Within DFT-PBEsol, Ni3P (space group P6322) is found to have a density of 7.224 g/cm³, a mean distance to the nearest neighbour of 2.136 Å, a lattice constant a of 5.207 Å, a lattice constant c of 4.054 Å and a mean distance from the P site to its 6 nearest neighbours of 2.136 Å. As measured, Ni3P (I-4) has a density of 7.66 g/cm³ (X-ray).
triclinic C20H16 (space group P-1, #2) (under 1.5 GPa pressure) was studied in HISS, where its calculated smallest direct gap equals 3.978 eV and its hole mass (harmonic mean over directions) equals 2.306 m_e.
tetragonal Ba3CaAg4Se2Te2F4 (space group I4mm, #107) (ε_biax = +0.8% in the (001) plane) was studied in hybrid DFT (HSE06), where its volume equals 23.1 Å³/atom.
Within r2SCAN+rVV10, CdPbO2 (space group Pmm2) (at 8 GPa) (remark: doubtful) is found to have a hole mass (harmonic mean over directions) of 1.699 m_e.
Within DFT-PBEsol, a free-standing 2D crystal of Hf3S4Se2 is found to have a calculated smallest direct gap of 0.815 eV.
trigonal Ba6NiAu (space group P-31c, #163) (+1.5% shear deformation between [1-100] and [0001]) was studied in DFT (r2SCAN), where its density of states within about 0.4 eV of the Fermi level equals 0.911 states/eV per atom, its energy relative to the unstrained cell equals 0.235 meV/atom and its shear stress equals 0.099 GPa.
rhombohedral MgPd5 (space group R32, #155) was studied in PET-OMat-S (machine-learned potential), where its formation energy equals -0.33 eV/atom.
Hf4CAs (space group I41md) was studied in DFT-PBEsol, where its volume equals 19.2 Å³/atom.
TaNb2WS8 (space group P-6m2) was studied in vdW-DF-C09, where its density of states within about 0.4 eV of the Fermi level equals 0.531 states/eV per atom.
tetragonal MgCdSi2As4 (space group I-4, #82) was studied in PET-MAD-S 1.6 (machine-learned potential), where its volume equals 23.7 Å³/atom.
Within DFT (LDA), cubic Co4CuSe8 (space group F-43m, #216) is found to have a density of states within about 0.4 eV of the Fermi level of 0.583 states/eV per atom.
SnBe3S3Se (space group Pmm2) was studied in hybrid DFT (HSE06), where its calculated smallest direct gap equals 1.356 eV.
Within DFT (r2SCAN), rhombohedral KTlBa2Br6 (space group R3, #146) (remark: doubtful: two programs disagree under PBEsol) is found to have a hole mass (harmonic mean over directions) of 8.020 m_e.
monoclinic C3Br5AuClN (space group P2_1/m, #11) was studied in PET-OMAD-S+D3(BJ) (machine-learned potential), where its formation energy equals 0.08 eV/atom.
tetragonal TiLi (space group P4/nmm, #129) was studied in OFR2, where its volume equals 18.3 Å³/atom.
triclinic RuIrNi3Al5 (space group P-1, #2) (P-1 ordering, 67% unlike pairs) was studied in hybrid DFT (HSE06), where its calculated band gap equals 0.00 eV.
C6H10O3 (space group P32) (at 2 GPa) was studied in HSE06+D3(BJ), where its calculated band gap equals 6.27 eV.
orthorhombic RuCo4Al5 (space group Cmmm, #65) (ε_biax = -2.4% in the (001) plane) was studied in DFT (r2SCAN), where its lattice constant a equals 3.933 Å, its lattice constant b equals 19.66 Å, its lattice constant c equals 2.936 Å, its density equals 6.899 g/cm³, its mean distance to the nearest neighbour equals 2.423 Å and its shortest distance from Ru to its first shell of neighbours equals 2.454 Å.
Al5As4Sb (space group I-4) was studied in DFT (LDA) (remark: doubtful: it includes the strain energy of another functional's geometry), where its formation energy equals -0.39 eV/atom.
Within evGW0@r2SCAN, triclinic C10H10O4Te2 (space group P-1, #2) (under 0.5 GPa pressure) is found to have a calculated band gap of 4.80 eV.
Within AM05, Co2PdSi2 (space group P4/mbm) is found to have a calculated band gap of 0.00 eV.
Na3VTe4 (space group R3m) was studied in DFT (r2SCAN), where its bulk modulus equals 19 GPa.
tetragonal NbW4Mo5 (space group P4/mmm, #123) (uniaxial strain ε = -2% along [001]) was studied in SCAN+rVV10, where its density of states within about 0.2 eV of the Fermi level equals 0.541 states/eV per atom.
Within DFT-PBEsol, Mo3GaC2 (space group P63/mmc) is found to have an elastic constant C33 of 359.2 GPa, an elastic constant C44 of 128.2 GPa, a Poisson's ratio (Hill average) of 0.292, a longitudinal speed of sound in a polycrystal of 6.715 km/s, a transverse speed of sound in a polycrystal of 3.639 km/s and an elastic Debye temperature of 525.9 K.
orthorhombic Nb4WCr3N4 (space group Amm2, #38) ([100] axis strained by +1%, remaining dimensions unchanged) was studied in r2SCAN+rVV10, where its density of states within about 0.4 eV of the Fermi level equals 0.356 states/eV per atom.
tetragonal Ra2Sr2SiGe (space group P-4m2, #115) was studied in hybrid DFT (HSE06), where its volume equals 42.5 Å³/atom.
Within DFT (r2SCAN), NaCl-type CdTe is found to have a lattice constant a of 6.084 Å, a density of 7.078 g/cm³, a mean distance to the nearest neighbour of 3.042 Å, a shortest distance from Cd to its first shell of neighbours of 3.042 Å and a longest distance from Cd to its first shell of neighbours of 3.042 Å. In the lab, CdTe (F-43m) shows a density of 5.849 g/cm³.
cubic AgCdF3 (space group Pm-3m, #221) was studied in DFT (LDA), where its lowest optical phonon at the zone centre (negative if imaginary) equals -160.1 cm⁻¹.
ScMn2Al5 (space group I4/mmm) (+1.6% biaxial strain in the (001) plane, other dimensions held) was studied in PET-OMat-S (machine-learned potential), where its energy relative to the unstrained cell equals 5.907 meV/atom and its mean in-plane stress, positive in tension equals 3.723 GPa.
C6H12N2O4 (space group P-1) was studied in rVV10, where its onset of strong absorption (10 per μm) equals 3.441 eV, its reflectance at 589 nm equals 8.632 %, its refractive index at 589 nm equals 1.832, its extinction coefficient at 589 nm equals 0.000, its refractive index at 193 nm equals 2.065 and its extinction coefficient at 193 nm equals 0.367.
Within DFT (r2SCAN), hexagonal U3Ru2NiAl3 (space group P-62m, #189) is found to have a density of states within about 0.2 eV of the Fermi level of 1.147 states/eV per atom, a spin polarisation near the Fermi level of 45.47 % and a largest spin moment on one atom of 1.903 μB.
Within r2SCAN+D3(BJ), orthorhombic CH4N2Se (space group Pmc2_1, #26) (under 2 GPa pressure) is found to have a calculated smallest direct gap of 3.074 eV.